DFT results

When orthorhombic ordered CaPb₂Se₁.₅S₁.₅ (Pmmm) is calculated with PET-OMat-S (machine-learned potential), the shear modulus (VRH average) is 26.36 GPa, the Hill-averaged Young's modulus is 66.97 GPa, the highest Γ-point phonon frequency of the simulation cell is 227.3 cm-1, the Poisson's ratio ν_H in the Hill approximation is 0.270, the longitudinal wave velocity of the polycrystalline aggregate is 3.665 km s⁻¹ and the transverse elastic wave velocity in the polycrystal is 2.056 km s⁻¹. When a tetragonal Pu₂Ni₂In(100) slab (P4/mbm) (d_slab = 3.5 Å) is calculated with HSE (remark: not the ground state), the work function Φ is 2.68 eV. When the point defect In_Mg in monoclinic Mg₂MnO₃ (C2/m) (1 in every 8 substituted) is calculated with AM05 (remark: doubtful: it includes the strain energy of another functional's geometry), the ΔE_sub is 4.65 eV. We ran GGA-PBEsol on the (100) surface of BaCoSi (P4/nmm) (9.7 Å film) and found that its work function Φ is 2.70 eV. We ran LDA on tetragonal CaIrCoSi₂ (I4̄m2) and found that its density of states within about 0.4 eV of the Fermi energy is 0.412 states/eV per atom. When monoclinic CsLiTeBr₄Cl₂ (C2) is calculated with GGA-PBEsol (remark: doubtful), the CBM effective mass is 1.46 m0. When the (100) surface of Al6P5Sb (C2) (17.7 Å film) is calculated with GGA-PBEsol, the VBM depth below vacuum is 5.32 eV. We ran GGA-PBEsol on a rhombohedral Sr₂RhZn(112̄0) slab (R3m) (d_slab = 8.6 Å) and found that its work function Φ is 2.81 eV. When a hexagonal BaIrGa₂(101̄0) slab (P6₃/mmc) (d_slab = 3.7 Å) is calculated with HSE, the calculated electronic band gap is 0.00 eV. When hexagonal SrPt₃Si₂ (P6₃/mmc) is calculated with rev-vdW-DF2 (remark: doubtful), the density of states within about 0.4 eV of the Fermi energy is 0.413 states/eV per atom. We ran r2SCAN+D3(BJ)-ATM on the point defect V_In× (site 4 of 6) in monoclinic ordered In₀.₇₅Ga₀.₁₂₅Al₀.₁₂₅N (Cm) (32 atoms/cell) and found that its calculated largest spacing between adjacent energy levels near the Fermi level is 0.440 eV and its calculated energy of the lowest unoccupied state relative to the highest occupied state is 0.440 eV. We ran LDA on the (111) surface of Mg2Sc6N (Fm-3m) (20.9 Å film) and found that its density of states within about 0.2 eV of the Fermi energy is 1.419 states/eV per atom. When the point defect Al_Co in orthorhombic CuCoSnS₄ (Imma) (1 in every 4 substituted) is calculated with DD-r2SCANH, the calculated largest spacing between adjacent energy levels near the Fermi level is 1.120 eV and the calculated energy of the lowest unoccupied state relative to the highest occupied state is 1.120 eV. When the point defect Si_Al in tetragonal CuAlI₄ (I4̄) (1 in every 5 substituted) is calculated with WC, the calculated energy of the lowest unoccupied state relative to the highest occupied state is 0.291 eV. We ran GGA-PBEsol on the point defect V_O× (4-fold site) in tetragonal scandium oxyorthosilicate (I4₁/amd) (32 atoms/cell) (remark: doubtful: the moment doesn't fit the electron count, so bands are partly filled on this k-mesh) and found that its M_tot per cell is 1.332 μB and its maximum local spin moment is 0.119 μB. When the point defect Li_Al in Cu2Sb-type manganese aluminum germanide (1 in every 8 substituted) is calculated with r2SCAN+rVV10, the density of states within about 0.4 eV of the Fermi energy is 0.339 states/eV per atom, the spin polarization near E_F is 10.75 %, the M_tot per cell is 17.46 μB and the maximum local spin moment is 2.471 μB. When the (110) surface of RhPtGe (F-43m) (6.1 Å film) is calculated with GGA-PBEsol, the surface energy is 1.82 J/m^2. When orthorhombic MoNiB₂ (Pnma) is calculated with GGA-PBEsol, the calculated electronic band gap is 0.00 eV. We ran r2SCAN+rVV10 on monoclinic Mn₂CoS₃O₃ (Cm) (remark: doubtful) and found that its net magnetic moment μ is 0.56 μB/atom. We ran r²SCAN on monoclinic Ni₃Au₂CuSn₂ (Pm) and found that its density of states within about 0.4 eV of the Fermi energy is 0.525 states/eV per atom. We ran HSE03 on a tetragonal RbNbAsO₅Cl(100) slab (P4/nmm) (d_slab = 6.7 Å) and found that its electron affinity χ is 2.96 eV. When the point defect Co_Au in A15 Ti₃Au (doped with 12.5% cobalt) is calculated with r2SCAN+SOC, the density of states within about 0.4 eV of the Fermi energy is 1.062 states/eV per atom. When orthorhombic CuGa₂AsTe₂ (F222) is calculated with r²SCAN, the shear modulus (VRH average) is 33.03 GPa, the Hill-averaged Young's modulus is 83.53 GPa, the Poisson's ratio ν_H in the Hill approximation is 0.265, the longitudinal wave velocity of the polycrystalline aggregate is 4.243 km s⁻¹, the transverse elastic wave velocity in the polycrystal is 2.401 km s⁻¹ and the Θ_D (elastic) is 269.2 K. We ran r²SCAN on Hf2CS (R3m) and found that its density of states within about 0.4 eV of the Fermi energy is 0.141 states/eV per atom.